DFT results

- (100)-oriented Si0.5Ge0.5 with a bare surface (tilted dimers, p(2×2) superstructure), surface Si atom (bonded to 2 Ge, and to 2 O of the adsorbate; 1.2 Å below the adsorbate-free surface's top heavy atom) beside reacted O2 (split into O (on Si) and O (on Ge and Si)), coverage 0.82 per nm²: HSE06 ΔSCF on r2SCAN+rVV10 geometries (remark: one random arrangement of the alloy; other products may be lower) Si 2p3/2 core-level binding energy (CLBE, from the surface's pre-adsorption vacuum level, aligned to one measured peak) 105.74 eV, Si 2p3/2 CLS relative to the substrate component 1.52 eV
- surface-hydroxylated m-HfO2(-111) (2.3 OH_t and 2.3 OH_br per nm²), Si atom (bonded to 2 H, and to O and Hf of the surface) of intact adsorbed SiH2, coverage 0.76 per nm²: PBEsol ΔSCF on r2SCAN+rVV10 geometries (remark: its lab check passed, but had no case like this) Si 2p3/2 core-level binding energy (CLBE, from the surface's pre-adsorption vacuum level, aligned to one measured peak) 104.94 eV
- bare In0.5Ga0.5As(110), Si atom (in ClH2Si; bonded to 2 H and Cl, and to As of the surface) of reacted SiH2Cl2 (split into ClH2Si (on As) and Cl (on Ga)), coverage 0.69 per nm²: r2SCAN ΔSCF on r2SCAN+rVV10 geometries (remark: its lab check passed, but had no case like this; the alloy is an ordered stand-in; other products may be lower) Si 2p3/2 core-level binding energy (CLBE, from the surface's pre-adsorption vacuum level, aligned to one measured peak) 106.31 eV
- bare C54-TiSi2(001), Si atom (bonded to 2 Cl, and to 2 Si and 2 Ti of the surface) of intact adsorbed SiCl2, coverage 0.64 per nm²: r2SCAN ΔSCF on r2SCAN+rVV10 geometries (remark: its lab check passed, but had no case like this; the thin slab distorts; the surface is metastable, as it has a lower form; at best metastable, as a reacted form is lower) Si 2p3/2 BE (vs. E_F, one-point calibration to experiment) 100.48 eV, Si 2p3/2 CLS relative to the substrate component 1.51 eV, Si 2p3/2 XPS shift due to initial-state effects, measured from the substrate's own peak 1.50 eV, final-state component of the Si 2p3/2 CLS (referenced to the substrate line) 0.01 eV
- Si(100)-(2×1) with the dangling bond of every dimer atom saturated by one F, surface Si atom (bonded to F and 2 Si, and to O of the adsorbate; 1.4 Å below the adsorbate-free surface's top heavy atom) beside reacted hexafluoroacetylacetone (enol) (inserted into a surface Si-Si bond), coverage 0.85 per nm²: HSE06 ΔSCF on r2SCAN+rVV10 geometries (remark: its lab check passed, but had no case like this; other products may be lower) Si 2p3/2 core-level binding energy (CLBE, from the surface's pre-adsorption vacuum level, aligned to one measured peak) 107.79 eV, Si 2p3/2 CLS relative to the substrate component 2.07 eV
- Ge(100)-(2×1) with every dimer capped by one OH and one H, the OH groups aligned on one side of the row, Si atom (in C4H12NSi; bonded to 2 H and N, and to O of the surface) of the adsorbed product of the step O-H* + SiH2(NEt2)2 → O-SiH2(NEt2)* + HNEt2, coverage 0.78 per nm²: HSE06 ΔSCF on r2SCAN+rVV10 geometries (remark: its lab check passed, but had no case like this; the product may have lower forms) Si 2p3/2 core-level binding energy (CLBE, from the surface's pre-adsorption vacuum level, aligned to one measured peak) 105.91 eV
- (101)-oriented α-cristobalite SiO2 with 4.9 × 10¹⁴ surface F atoms/cm², surface Si atom (bonded to 3 O and F, and to N of the adsorbate; 1.5 Å below the adsorbate-free surface's top heavy atom) beside intact adsorbed Zr(NMe2)4, coverage 0.61 per nm²: HSE06 ΔSCF on r2SCAN+rVV10 geometries (remark: its lab check passed, but had no case like this; at best metastable, as a reacted form is lower) Si 2p3/2 core-level binding energy (CLBE, from the surface's pre-adsorption vacuum level, aligned to one measured peak) 109.44 eV, Si 2p3/2 CLS relative to the substrate component -0.40 eV
- bare β-Si3N4(0001), surface Si atom (bonded to 3 N, and to O of the adsorbate; 0.2 Å below the adsorbate-free surface's top heavy atom) beside intact adsorbed HCOOH, coverage 0.67 per nm²: PBEsol ΔSCF on r2SCAN+rVV10 geometries (remark: its lab check passed, but had no case like this; the surface is metastable, as it has a lower form; at best metastable, as a reacted form is lower) Si 2p3/2 core-level binding energy (CLBE, from the surface's pre-adsorption vacuum level, aligned to one measured peak) 106.53 eV, Si 2p3/2 CLS relative to the substrate component -0.20 eV
- bare TiN(100) surface, Si atom (in Cl3Si; bonded to 3 Cl, and to Ti of the surface) of the adsorbed product of the step SiCl3* → SiCl2* + Cl* (earlier: Si2Cl6 dissociates at its bond to SiCl3; SiCl3 = trichlorosilyl), coverage 0.86 per nm²: r2SCAN ΔSCF on r2SCAN+rVV10 geometries (remark: its lab check passed, but had no case like this; the program warned about the relaxation's electronic state; the product may have lower forms) Si 2p3/2 BE (vs. E_F, one-point calibration to experiment) 101.90 eV
- bare Ti(0001) slab, Si atom (in C5H14NSi; bonded to N and 3 C) of reacted SiMe3(NMe2) (split into C5H14NSi (on Ti) and H (on Ti)), coverage 0.84 per nm²: RPBE ΔSCF on r2SCAN+rVV10 geometries (remark: its lab check passed, but had no case like this; other products may be lower) Si 2p3/2 BE (vs. E_F, one-point calibration to experiment) 101.35 eV
- bare AlN(10-10), Si atom (in Cl2HSi; bonded to H and 2 Cl, and to N of the surface) of reacted SiHCl3 (split into Cl2HSi (on Al and N) and Cl (on Al)), coverage 1.08 per nm²: HSE06 ΔSCF on r2SCAN+rVV10 geometries (remark: its lab check passed, but had no case like this; other products may be lower) Si 2p3/2 core-level binding energy (CLBE, from the surface's pre-adsorption vacuum level, aligned to one measured peak) 107.62 eV
- hydroxylated anatase TiO2(001), with 4.7 terminal OH per nm², Si atom (bonded to 2 H and 2 Cl, and to O of the surface) of intact adsorbed SiH2Cl2, coverage 0.78 per nm²: r2SCAN ΔSCF on r2SCAN+rVV10 geometries (remark: its lab check passed, but had no case like this; the real surface's full reconstruction is left out; partly dissociated, with a bond stretched by over 18%) Si 2p3/2 core-level binding energy (CLBE, from the surface's pre-adsorption vacuum level, aligned to one measured peak) 107.64 eV
- bare Re(0001) slab, Si atom (in C3H9Si; bonded to 3 C, and to 3 Re of the surface) of the adsorbed product of the step SiMe3(NMe2) → SiMe3* + NMe2*, coverage 0.95 per nm²: RPBE ΔSCF on r2SCAN+rVV10 geometries (remark: its lab check passed, but had no case like this; the product may have lower forms) Si 2p3/2 BE (vs. E_F, one-point calibration to experiment) 99.84 eV